tetragonal intermetallic ScNi2Zn (I4/mmm, tetragonal); DFT-r2SCAN; reflectance (450 nm) 52 %; reflectance (550 nm) 47 %; reflectance (633 nm) 54 %; reflectance (650 nm) 55 %
monoclinic Ba3Mn2Ge4O14 (C2, monoclinic); r2SCAN+U; mean Bader charge (Ba) 1.65 e; mean Bader charge (Mn) 1.84 e; mean Bader charge (Ge) 2.43 e; mean Bader charge (O) -1.31 e
monoclinic CuZrF6 (copper(II) hexafluorozirconate) (C2/m, monoclinic); DFT-HSE06; sizes of the largest moments within atomic spheres (Cu) 0.85 μB
tetragonal LaCeAl2O6 (lanthanum cerium aluminum oxide) (P4/mmm, tetragonal); r2SCAN+U; magnetisation 0.11 T
cubic Sr6MnO8 (strontium manganese oxide) (Fm-3m, cubic); r2SCAN+U shifted to the HSE06 gap; refractive index at long wavelengths 1.90; electronic permittivity 3.61; refractive index at 589 nm 1.97; Abbe number 18; onset of direct absorption at 1 per μm 3.62 eV; calculated onset above band gap 0.27 eV
tetragonal Mg2Rh5ZnP2 (magnesium rhodium zinc phosphide) (P4/mbm, tetragonal); DFT-r2SCAN; colour CIELAB (L*) 78; colour CIELAB (a*) 0.00; colour CIELAB (b*) 5; colour CIELAB (C*) 5
NdAu2In (Fm-3m); DFT-r2SCAN; nearest neighbours (Au–In) 3.07 Å; nearest neighbours (Nd–Au) 3.07 Å
orthorhombic intermetallic Zr5CuAl2 (Pbam, orthorhombic); DFT-r2SCAN; unscreened plasma energy of free electrons 2.17 eV; least unscreened plasma energy over polarisations 1.90 eV; lowest plasmon 15.52 eV; plasmonic quality −ε1/ε2 at 633 nm 0.07; sunlight absorbed by an opaque piece 42 %; daylight through a 10 nm film 22 %
La5Rh2O12 (C2/m); DFT-HSE06; calculated least direct gap 0.72 eV
ScGe (Immm); DFT-r2SCAN; wavelength (dip in reflectance) 400 nm; reflectance (dip in reflectance) 42 %
Ti5Zn2 (C2/m); DFT-r2SCAN; net moment 0.1 μB per atom
TaW14Mo (Cmmm); DFT-r2SCAN; nearest neighbours (W–W) 2.73 Å; nearest neighbours (Ta–W) 2.75 Å; nearest neighbours (W–Mo) 2.75 Å
La3Pd6Al2 (Im-3m); DFT-r2SCAN; magnetisation 0.067 T; spin polarisation at Fermi level 21 %
Sr3Ni4Ge4 (Immm); DFT-r2SCAN; reflectance (450 nm) 44 %; reflectance (550 nm) 49 %; reflectance (633 nm) 56 %; reflectance (650 nm) 57 %
TiMoGa (I4/mmm); DFT-r2SCAN; states at the Fermi level per eV per atom of its element (Ti 3d) 0.87; states at the Fermi level per eV per atom of its element (Mo 4d) 0.43; states at the Fermi level per eV per atom of its element (Ga 4s) 0.011; states at the Fermi level per eV per atom of its element (Ga 4p) 0.17
Y5Sc4 (P63/mcm); DFT-r2SCAN; mean Bader basin volume (Y) 26.3 Å³; mean Bader basin volume (Sc) 32.7 Å³